First-principles data

## cubic FeCo3N (space group Pm-3m), +2.4% [110] uniaxial strain, lateral dimensions fixed
LDA results
net magnetic moment: 1.5 μB per atom

## cubic K2CaPbCl6 (space group Fm-3m)
r²SCAN results
volume: 33 Å³ per atom